Formula, Space group, Method, Result
LaZnSi, Pmmm, DFT (r2SCAN), Si 3p electron count per atom (filled states) 3.3; mean energy of the filled silicon 3p states measured from the Fermi level -2.65 eV
Ta4Co5Sb5, I-4, DFT (r2SCAN), Sb 5p electron count per atom (filled states) 3.6; band center ε_5p − E_VBM of occupied Sb states -3.47 eV
LaNb2O6Cl, Pnma, DFT (r2SCAN), La 5d electron count per atom (filled states) 1.1; band center ε_5d − E_VBM of occupied La states -2.36 eV; La 4f electron count per atom (filled states) 0.2; band center ε_4f − E_VBM of occupied La states -1.51 eV; Nb 4d electron count per atom (filled states) 2.5; band center ε_4d − E_VBM of occupied Nb states -3.47 eV
Ge2MoO6, C2/c, r2SCAN+U, O 2p electron count per atom (filled states) 5.0; band center ε_2p − E_VBM of occupied O states -3.89 eV
Co4AsP3, Pm, DFT (r2SCAN), Co 3d electron count per atom (filled states) 8.0; mean energy of the filled cobalt 3d states measured from the Fermi level -2.59 eV; As 4s electron count per atom (filled states) 1.6; mean energy of the filled arsenic 4s states measured from the Fermi level -12.49 eV; As 4p electron count per atom (filled states) 3.5; mean energy of the filled arsenic 4p states measured from the Fermi level -5.22 eV
SrAg4Ga2, P4_2/mnm, DFT (r2SCAN), Ag 4d electron count per atom (filled states) 9.8; mean energy of the filled silver 4d states measured from the Fermi level -5.07 eV; Ga 4s electron count per atom (filled states) 1.5; mean energy of the filled gallium 4s states measured from the Fermi level -6.46 eV; Ga 4p electron count per atom (filled states) 2.7; mean energy of the filled gallium 4p states measured from the Fermi level -2.51 eV
La3RhIn3Pb2, P-62m, DFT (r2SCAN), La 5d electron count per atom (filled states) 2.1; mean energy of the filled lanthanum 5d states measured from the Fermi level -2.11 eV; La 4f electron count per atom (filled states) 0.1; mean energy of the filled lanthanum 4f states measured from the Fermi level -1.63 eV; Rh 4d electron count per atom (filled states) 8.3; mean energy of the filled rhodium 4d states measured from the Fermi level -2.35 eV
C12H20Ge2O2, P2_1/c, r2SCAN+rVV10, Ge 4s electron count per atom (filled states) 1.0; band center ε_4s − E_VBM of occupied Ge states -8.33 eV; Ge 4p electron count per atom (filled states) 1.9; band center ε_4p − E_VBM of occupied Ge states -3.28 eV; H 1s electron count per atom (filled states) 0.7; band center ε_1s − E_VBM of occupied H states -5.49 eV
NH4Sn(SO4)F, P2_1/c, r2SCAN+rVV10, N 2p electron count per atom (filled states) 4.2; band center ε_2p − E_VBM of occupied N states -7.20 eV; H 1s electron count per atom (filled states) 0.4; band center ε_1s − E_VBM of occupied H states -7.37 eV; Sn 5s electron count per atom (filled states) 1.7; band center ε_5s − E_VBM of occupied Sn states -2.89 eV
AgPdMoO5, C2/c, DFT (r2SCAN), O 2p electron count per atom (filled states) 4.8; mean energy of the filled oxygen 2p states measured from the Fermi level -3.81 eV
NaAg2Br2Cl, Cmc21, r2SCAN+rVV10, Ag 4d electron count per atom (filled states) 9.9; band center ε_4d − E_VBM of occupied Ag states -1.99 eV; Br 4p electron count per atom (filled states) 5.6; band center ε_4p − E_VBM of occupied Br states -2.41 eV; Cl 3p electron count per atom (filled states) 5.7; band center ε_3p − E_VBM of occupied Cl states -2.85 eV
La8Al3Ge9, C2/m, DFT (r2SCAN), La 5d electron count per atom (filled states) 2.2; mean energy of the filled lanthanum 5d states measured from the Fermi level -1.96 eV; La 4f electron count per atom (filled states) 0.1; mean energy of the filled lanthanum 4f states measured from the Fermi level -1.46 eV; Al 3p electron count per atom (filled states) 2.0; mean energy of the filled aluminum 3p states measured from the Fermi level -2.80 eV
La2WO6, P2/c, DFT (r2SCAN), O 2p electron count per atom (filled states) 4.8; band center ε_2p − E_VBM of occupied O states -1.95 eV
CuZnAs2O7, P2_1/c, r2SCAN+U, Cu 3d electron count per atom (filled states) 9.2; band center ε_3d − E_VBM of occupied Cu states -2.98 eV; Zn 3d electron count per atom (filled states) 9.9; band center ε_3d − E_VBM of occupied Zn states -3.88 eV; As 4s electron count per atom (filled states) 0.5; band center ε_4s − E_VBM of occupied As states -9.07 eV
LiBa4Sb3O12, Im-3m, DFT (r2SCAN), Ba 5p electron count per atom (filled states) 5.9; band center ε_5p − E_VBM of occupied Ba states -10.22 eV; Sb 5s electron count per atom (filled states) 0.7; band center ε_5s − E_VBM of occupied Sb states -7.77 eV; Sb 5p electron count per atom (filled states) 1.1; band center ε_5p − E_VBM of occupied Sb states -4.49 eV
TiTaPdPt, P4mm, DFT (r2SCAN), Pt 5d electron count per atom (filled states) 9.0; mean energy of the filled platinum 5d states measured from the Fermi level -3.55 eV
Bi6HgO4(AsO4)4, P-1, DFT (r2SCAN), As 4s electron count per atom (filled states) 0.5; band center ε_4s − E_VBM of occupied As states -8.38 eV; As 4p electron count per atom (filled states) 1.2; band center ε_4p − E_VBM of occupied As states -4.70 eV; O 2p electron count per atom (filled states) 5.0; band center ε_2p − E_VBM of occupied O states -2.45 eV
Y5Tl4In, P4/mmm, DFT (r2SCAN), In 5s electron count per atom (filled states) 1.2; mean energy of the filled indium 5s states measured from the Fermi level -5.91 eV; In 5p electron count per atom (filled states) 2.2; mean energy of the filled indium 5p states measured from the Fermi level -2.21 eV
Y3InGa3, C2/m, DFT (r2SCAN), Y 4d electron count per atom (filled states) 2.0; mean energy of the filled yttrium 4d states measured from the Fermi level -1.73 eV; In 5s electron count per atom (filled states) 1.0; mean energy of the filled indium 5s states measured from the Fermi level -6.36 eV; In 5p electron count per atom (filled states) 2.1; mean energy of the filled indium 5p states measured from the Fermi level -3.27 eV
Co4RhIr, Immm, DFT (r2SCAN), Co 3d electron count per atom (filled states) 7.7; mean energy of the filled cobalt 3d states measured from the Fermi level -2.90 eV; Rh 4d electron count per atom (filled states) 8.4; mean energy of the filled rhodium 4d states measured from the Fermi level -3.00 eV; Ir 5d electron count per atom (filled states) 8.1; mean energy of the filled iridium 5d states measured from the Fermi level -3.24 eV
Ca2Au3Al5, Cmc2_1, DFT (r2SCAN), Au 5d electron count per atom (filled states) 9.6; mean energy of the filled gold 5d states measured from the Fermi level -5.65 eV; Al 3p electron count per atom (filled states) 2.5; mean energy of the filled aluminum 3p states measured from the Fermi level -3.18 eV
Ce3Pm4YN8, R-3m, DFT (r2SCAN), Ce 5d electron count per atom (filled states) 1.7; mean energy of the filled cerium 5d states measured from the Fermi level -2.98 eV; Ce 4f electron count per atom (filled states) 1.0; mean energy of the filled cerium 4f states measured from the Fermi level -1.16 eV; Pm 5d electron count per atom (filled states) 1.5; mean energy of the filled promethium 5d states measured from the Fermi level -2.79 eV
Sr6In2O, Fm-3m, DFT (r2SCAN), In 5s electron count per atom (filled states) 1.7; mean energy of the filled indium 5s states measured from the Fermi level -4.83 eV; In 5p electron count per atom (filled states) 3.7; mean energy of the filled indium 5p states measured from the Fermi level -0.76 eV; O 2p electron count per atom (filled states) 5.4; mean energy of the filled oxygen 2p states measured from the Fermi level -4.78 eV
Mg6CoSn2, P-62m, DFT (r2SCAN), Co 3d electron count per atom (filled states) 8.2; mean energy of the filled cobalt 3d states measured from the Fermi level -1.42 eV; Sn 5s electron count per atom (filled states) 1.8; mean energy of the filled tin 5s states measured from the Fermi level -7.27 eV; Sn 5p electron count per atom (filled states) 3.9; mean energy of the filled tin 5p states measured from the Fermi level -2.58 eV